Sn3SiO8 (R-3), +2.4% biaxial strain in the (0001) plane; revPBE (remark: doubtful); directionally averaged hole effective mass (harmonic mean): 2.155 mₑ
Pb2HfSnO6 (Pmm2); PBE; directionally averaged hole effective mass (harmonic mean): 0.606 mₑ
BeCd4Zn3Se8 (Pm); r2SCAN+D4; directionally averaged hole effective mass (harmonic mean): 0.368 mₑ
ScNaF4 (R-3m); GLLB-SC (remark: doubtful); directionally averaged hole effective mass (harmonic mean): 1.701 mₑ
ordered Ta0.75Nb0.25N (C2), +3.38% shear, axes [010] and [100]; PBEsol; directionally averaged hole effective mass (harmonic mean): 0.167 mₑ; strain energy: 9.280 meV per atom; shearing stress: 8.245 GPa
willemite-II Si3N4, under uniaxial strain of +1.5% in the [111] direction; PW91 (remark: doubtful); directionally averaged hole effective mass (harmonic mean): 1.336 mₑ
Ba2CaTi3O9 (Cmmm); PBEsol (remark: doubtful); directionally averaged hole effective mass (harmonic mean): 1.162 mₑ
Al3PAs2 (I-4m2); r2SCAN; directionally averaged hole effective mass (harmonic mean): 0.298 mₑ
GaB2N2P (P3m1), at 10 GPa; PBEsol; directionally averaged hole effective mass (harmonic mean): 0.370 mₑ
MgGeZnO3 (P3m1); PBE; directionally averaged hole effective mass (harmonic mean): 2.026 mₑ
ordered Sn0.625Ge0.375O (Cm); LDA; directionally averaged hole effective mass (harmonic mean): 1.592 mₑ
LaYAl2O6 (R32); LAK (remark: doubtful); directionally averaged hole effective mass (harmonic mean): 1.058 mₑ
elpasolite Cs2AgInCl6; PBEsol (remark: doubtful); directionally averaged hole effective mass (harmonic mean): 0.615 mₑ
In2GaAlN4 (I-4); r2SCAN; directionally averaged hole effective mass (harmonic mean): 0.409 mₑ
ordered SrHf0.5Ti0.5O3 (I4/m); PBEsol (remark: doubtful); directionally averaged hole effective mass (harmonic mean): 1.955 mₑ
ZrSnSSe3 (P3m1), (0001) biaxial strain, ε_∥ = +2.4%, ε_⊥ = 0; r2SCAN+D3(BJ); directionally averaged hole effective mass (harmonic mean): 0.737 mₑ; strain energy: 12.73 meV per atom; half-trace of the in-plane stress tensor (compression negative): 3.254 GPa